Computed values

BEEF-vdW run on HfTaSi, slab cut parallel to the (100) plane, slab thickness of about 11 Å, surface indexed in the ordered cell finished: work function = 4.40 eV
LDA run on Co2Pt2NiAl, slab cut parallel to the (010) plane, slab thickness of about 7 Å, surface indexed in the ordered cell finished: work function = 5.06 eV
r2SCAN run on Y2GeAs (Cmcm), (001) surface, 6.0 Å film finished: work function = 3.16 eV
TM run on Ga5P2As2Sb (C2, #5), (1 0 0) surface plane, thickness t = 4.5 Å (remark: doubtful) finished: work function = 4.50 eV
vdW-DF-cx run on Ti4Pd4Zn (I4/mmm, #139), (0 0 1) surface plane, thickness t = 3.8 Å finished: work function = 3.61 eV
r²SCAN+SOC run on TaNbWMo (P4mm, #99), (1 1 0) surface plane, thickness t = 4.5 Å finished: work function = 4.58 eV
vdW-DF3-opt1 run on Ba3Sn2 (P43212, #96), (1 0 0) surface plane, thickness t = 9.8 Å finished: work function = 2.84 eV
HSE06 run on Sc2ZrNiAu2Al3, (010) film, about 12 Å thick ({10-10} on the underlying hexagonal axes) finished: work function = 3.89 eV
HSE06 run on Sc5Pt4Zn (P4/mmm, #123), (1 1 0) surface plane, thickness t = 9.4 Å finished: work function = 3.73 eV
r2SCAN run on Ba2SrMg (P4mm), (110) surface, 15.0 Å film finished: work function = 2.48 eV
HSE06 run on MgAg2TeSe4 (Imma), (110) surface, 13.9 Å film finished: work function = 5.06 eV
r²SCAN+SOC run on LaRu2GeP (I4mm, #107), (1 0 0) surface plane, thickness t = 8.3 Å finished: work function = 4.03 eV
PBEsol run on ScTiGe4, slab cut parallel to the (010) plane, ca. 9 Å thick, in the ordered crystal's own setting, outermost Sc sites occupied by Lu finished: work function = 4.31 eV
r2SCAN run on FePt4Pd4 (I4/mmm, #139), (1 1 0) surface plane, thickness t = 11.6 Å finished: work function = 5.11 eV
LDA run on Ag3Al (C2/c, #15), (0 0 1) surface plane, thickness t = 7.0 Å finished: work function = 4.96 eV
HISS run on CoNi2Al4 (R-3m, #166), (0001) surface plane, thickness t = 19.4 Å finished: work function = 4.38 eV
PBEsol run on Ru2CoAg (P3m1, #156), (11-20) surface plane, thickness t = 8.1 Å finished: work function = 4.41 eV
PBEsol run on CaBi (P4/mmm, #123), (1 1 0) surface plane, thickness t = 10.5 Å finished: work function = 3.39 eV
PBEsol run on CaZn2Al2, slab cut parallel to the (100) plane, ≈8 Å thick, Al → Si substitution at the outermost Al sites finished: work function = 3.96 eV
LDA run on NpRu2Si2 (I4/mmm, #139), (1 0 0) surface plane, thickness t = 8.2 Å finished: work function = 4.62 eV
BEEF-vdW run on Ti5Si (Cmmm, #65), (1 0 0) surface plane, thickness t = 9.8 Å finished: work function = 4.04 eV
PBEsol run on CaAu2GaAl (P4/nmm, #129), (1 0 0) surface plane, thickness t = 8.6 Å finished: work function = 4.03 eV
r2SCAN run on MgZr3Rh4 (R-3m, #166), (11-20) surface plane, thickness t = 11.4 Å finished: work function = 4.11 eV
r2SCAN run on Hf3Te (I-4), (100) surface, 11.1 Å film finished: work function = 3.49 eV